{"formula": "amorphous InGaZnO_x (In/Ga/Zn molar ratio 1/3/6)", "case": "O atom (bonded to 1 Ga and 3 Zn; 3.73 Å from the defect) at an O vacancy (charge +2; the missing O was bonded to 1 Ga and 3 Zn; nearest metals Zn at 2.2 Å, Ga at 2.3 Å, Zn at 2.5 Å, Zn at 2.6 Å and Ga at 3.1 Å)", "xc": "LAK on r2SCAN geometries", "remark": "such values missed their lab check; a learned potential made the glass; includes a lasting rearrangement of the glass", "¹⁷O C_Q [MHz]": 2.25}
{"formula": "Ge-Si bond breaking by HF2⁻(aq) in SiGe modeled as a GeH2(SiH3)-SiH3 cluster", "case": "with 4 extra water molecules treated explicitly, 1 mol L⁻¹ etchant, direct pathway involving no adduct", "xc": "r2SCAN-D4/SMD//B3LYP-D4", "remark": "this method missed its lab check; the change with temperature is unreliable; ωB97M-V's barriers for Ge and SiGe are far above those from measured etch rates", "log10 of the Eyring rate constant per bond (s⁻¹) at 80 °C and 1 M etchant": -11.0}
{"formula": "interstitial H near the Si(111)/SiO2 interface", "case": "0.1 Å deep in the amorphous SiO2 measured from interface #1, number of Si bonds 2 for charge +1 e and 1 for charge -1 e", "xc": "r2SCAN", "remark": "one site in one model; its rebonding leaves an atom further out short of a bond; the same calculation in HSE06 missed its lab check", "E(+1/-1) − EV, with EV of Si [eV]": 0.36}
{"formula": "C (carbon)", "sg": "Fd-3m", "case": "Ir substitutional, spin state with total moment 1 μB for defect charge 0 and 0 μB for defect charge -1", "xc": "HISS + one-dimensional multiphonon theory with HSE06 coupling", "remark": "from an extrapolated curve; such values missed their lab check badly, and real capture can be far faster", "electron-capture cross section of the 0 charge state at 300 K, direct multiphonon process [cm²]": 2.3e-20}
{"formula": "amorphous In-Ga-Zn oxide (In:Ga:Zn = 2:1:3)", "case": "O atom (bonded to 2 In and 2 Zn; 3.16 Å from the defect) at interstitial H (charge -1; as H on metal; nearest metals Zn at 1.6 Å, In at 1.9 Å, In at 3.1 Å, In at 3.3 Å and Zn at 3.5 Å)", "xc": "r2SCAN", "remark": "such values missed their lab check; a learned potential made the glass; usually not the lowest form at this charge", "¹⁷O C_Q [MHz]": 3.02, "electric field gradient asymmetry parameter": 0.46}
{"formula": "gaseous Rh(OMe)2", "case": "name: dimethoxorhodium", "xc": "binary-encounter-Bethe (BEB) theory on G0W0 levels//ωB97X-D3(BJ)", "remark": "not checked against measurements", "electron-impact ionisation rate coefficient for Maxwellian electrons at kT = 2 eV [m³/s]": 5.7e-16, "electron-impact ionisation rate coefficient for Maxwellian electrons at kT = 3 eV [m³/s]": 4e-15, "electron-impact ionisation rate coefficient for Maxwellian electrons at kT = 5 eV [m³/s]": 2.3e-14, "electron-impact ionisation rate coefficient for Maxwellian electrons at kT = 10 eV [m³/s]": 1.1e-13}
{"formula": "Al(CH3CH(CH2)CH3)3 adsorbed on Al/Ni-terminated NiAl(110) precovered with 1.8 dmap per nm²", "case": "1.64 nm² cell, dmap: 1-dimethylamino-2-propoxide", "xc": "optB88-vdW//rev-vdW-DF2", "remark": "the same calculation in rev-vdW-DF2 missed its lab check on clean surfaces; an adsorbed state may be short-lived; the clean surface was searched harder than the layer; it binds differently on the clean surface", "shift in adsorption energy vs. the clean surface (positive if weaker) [eV]": 0.37}
{"formula": "HfO2:Sr (Pca2₁, 6.25% cation-site substitution, 3.12% of O sites vacant for charge balance)", "case": "-2% biaxial strain relative to the polar phase's (111) plane, lowest-energy orientation for this phase, one Hf30Sr2O62 SQS cell", "xc": "PBEsol", "remark": "not checked against measurements", "ΔE relative to the polar Pca2_1 film [meV per formula unit]": 0.0}
{"formula": "ordinary bond between two Ge atoms close to where nitrided GeO2 meets the (001) face of germanium", "case": "1.1 Å into the Ge from interface 2, total charge 0, reaction: among the atoms of Ge-Ge + NH3, a step that breaks Ge-N, Ge-Ge and N-H and forms Ge-H, Ge-H, Ge-O and Ge-N", "xc": "r2SCAN+rVV10", "remark": "one path at one site in one model; a more direct path may be much lower; an end point may not be fully relaxed; more than one step, with one saddle converged; the path dips below its start; not checked against measurements", "activation barrier in the forward direction [eV]": 1.67}
{"formula": "intermediate of the gas-phase silylation Pt(acac)2 + SiHCl3 → Pt(SiCl3)(acac) + Hacac", "case": "singlet, whose only reacting bonds are the old Pt-O and the new Pt-Si; Hacac: acetylacetone (enol), acac: acetylacetonate", "xc": "ωB97X-D3(BJ)", "H-O bond distance (bond that forms during the reaction) [Å]": 2.48, "MBO(H–O) for the bond formed during the reaction": 0.00}
{"formula": "amorphous Ga-Zn oxide (Ga:Zn = 2:1)", "case": "O atom (bonded to 1 Ga and 2 Zn at 1.85 to 1.95 Å), defect-free, quenched sample 7", "xc": "r2SCAN", "remark": "such values missed their lab check; a learned potential made the glass; the sign means little, as η is near 1", "¹⁷O C_Q [MHz]": -5.17, "electric field gradient asymmetry parameter": 0.90}
{"formula": "a-In-Zn-O (cation ratio In:Zn = 1:2)", "case": "O atom (bonded to 2 In and 2 Zn; 3.30 Å from the defect) at an O vacancy (charge +2; the missing O was bonded to 1 In and 3 Zn; nearest metals Zn at 2.0 Å, Zn at 2.1 Å, Zn at 2.5 Å, In at 2.8 Å and In at 2.9 Å)", "xc": "LAK on r2SCAN geometries", "remark": "such values missed their lab check; a learned potential made the glass; includes a lasting rearrangement of the glass", "¹⁷O C_Q [MHz]": -3.81}
{"formula": "Ga2O3 (amorphous)", "case": "Ga atom (bonded to 6 O; to 5 O without the defect; 2.52 Å from the defect) at interstitial H (charge -1; as a hydroxyl; nearest metals Ga at 2.3 Å, Ga at 2.5 Å, Ga at 2.7 Å, Ga at 2.8 Å and Ga at 3.0 Å)", "xc": "LAK on r2SCAN geometries", "remark": "such values missed their lab check; a learned potential made the glass; metals trap two of the electrons; includes a lasting rearrangement of the glass; the sign means little, as η is near 1", "⁷¹Ga quadrupolar coupling constant C_Q [MHz]": 17.1}
{"formula": "clean Cu(111)", "case": "Cl atom (bonded to Al; Cl-Al 2.18 Å) of intact adsorbed Al2Cl6, 1.14 nm⁻² coverage", "xc": "PBEsol ΔSCF on r2SCAN+rVV10 geometries", "remark": "not checked against measurements; partly dissociated, with a bond stretched by over 18%; at best metastable, as a reacted form is lower", "Cl 2p3/2 binding energy shift relative to Cl bonded to Al in gas-phase Al2Cl6 (work function of the adsorbate-free surface added) [eV]": -2.81}
{"formula": "rearranged form of amorphous Si3N4 with NH2 and NH", "case": "one impact of a neutral 35 eV Ar atom, incident along the normal, on a line that passes 1.12 Å from N 4.2 Å below the top and 0.41 Å from Si 5.2 Å below the top, slab at 0 K, at the moment of the greatest force on the projectile", "xc": "RPBE on r2SCAN geometries", "remark": "not checked against measurements; one trajectory, not a mean; a learned potential made the glass", "potential energy referenced to the undisturbed surface and a distant projectile [eV]": 15.21}
{"formula": "zinc blende gallium phosphide", "case": "Ta dopant on a Ga site, charge 0, spin 1, about Td symmetry, nucleus: Ga with 4 P at 2.36 Å, 7.72 Å from the atom with the most spin, mean of 12 alike", "xc": "PBEsol on HSE06 geometries", "Voronoi spin population of the atom [electrons]": 0.002}
{"formula": "4H-silicon carbide", "case": "Mg–O complex (Mg_Si–O_C), 4H polytype, C(h) and Si(k) sites, q = +1, S = 1/2, ~C1", "xc": "r2SCAN on HSE06 geometries", "summed spin population Σρ(C) [electrons]": 0.92, "summed spin population Σρ(Mg) [electrons]": 0.05, "summed spin population Σρ(O) [electrons]": 0.00, "summed spin population Σρ(Si) [electrons]": 0.03}
{"formula": "amorphous phase of GeSe", "case": "reaction Ge-Se + CH3OH → Ge-OCH3 + H-Se of one molecule with one Ge-Se bond, one site chosen for a low-lying TS, d(Ge–Se) = 2.36 Å, ∠Ge–Se–Ge = 97°, 4 Se on the attacked Ge, 2 Ge on the leaving Se", "xc": "PBE0-D3(BJ) on r2SCAN+rVV10 geometries", "remark": "the same calculation in r2SCAN+rVV10 missed its lab check on reaction energies; a learned potential made the glass", "reaction energy ΔE referenced to the isolated molecule and the bare glass, negative if favorable [eV]": 0.43}
{"formula": "ordered In0.75Al0.25As", "sg": "P-43m", "case": "Ag in an interstitial position, ordered phase of the alloy", "xc": "DD-RSH-CAM", "remark": "a lower state may be missing; this method missed its lab check", "maximum stable charge state, q_max [e]": 1, "q_min (lowest stable charge state) [e]": 0.00}
{"formula": "CuAu-I ordered InGaAs2", "sg": "P-4m2", "case": "Zn on Ga's site next to a vacancy of As, In and Ga in alternate (001) planes (the real alloy is mostly random), charge 0, atom: As with 1 Zn at 2.39 Å, 1 Ga at 2.45 Å and 2 In at 2.61 Å, 2.4 Å from the defect", "xc": "HSE06 ΔSCF on r2SCAN geometries", "remark": "such values missed their lab check; one k-point can split like atoms by about 0.3 eV", "As 3d binding energy shift with respect to the pristine bulk [eV]": -0.26}
{"formula": "a-In-Ga-O (cation ratio In:Ga = 1:5)", "case": "Ga atom (bonded to 5 O; to 4 O without the defect; 2.41 Å from the defect) at interstitial H (charge +1; as a hydroxyl; nearest metals Ga at 2.4 Å, Ga at 2.6 Å, Ga at 2.7 Å, In at 2.8 Å and In at 2.9 Å)", "xc": "LAK on r2SCAN geometries", "remark": "such values missed their lab check; a learned potential made the glass; the sign means little, as η is near 1", "⁷¹Ga quadrupolar coupling constant C_Q [MHz]": -17.6}
{"formula": "bare Au(111)", "case": "ordered monolayer of the sulfonic acid C12H26O3S (R-SO3H → RSO3* + ½ H2, R = dodecyl)", "xc": "rev-vdW-DF2", "remark": "not checked against measurements; without the herringbone reconstruction; a small difference, which magnifies errors", "reaction energy per additional molecule as coverage goes from 3.43 to 3.92 nm⁻² (negative if favourable) [eV]": -1.0, "reaction energy per additional molecule as coverage goes from 3.92 to 4.58 nm⁻² (negative if favourable) [eV]": -1.6}
{"formula": "reaction HfF4* + SiI3* → HfF3* + SiFI3* on HfSi(210) with Si termination (axis convention b < c < a)", "xc": "RPBE//rev-vdW-DF2", "remark": "this method puts whole depositions too far uphill; an adsorbate has partly split", "ΔE_rxn (species adsorbed separately) [eV]": 0.70}
{"formula": "amorphous In-Ga-Zn oxide (In:Ga:Zn = 1:1:2)", "case": "O atom (bonded to 4 Zn; 2.91 Å from the defect) at an O vacancy holding two H (charge +2; as one H on metal and a hydroxyl; the missing O was bonded to 1 In, 1 Ga and 2 Zn; nearest metals Zn at 2.0 Å, Zn at 2.0 Å, In at 2.2 Å, Ga at 2.4 Å and Zn at 3.4 Å)", "xc": "HSE06 on r2SCAN geometries", "remark": "such values missed their lab check; a learned potential made the glass", "¹⁷O C_Q [MHz]": 2.97}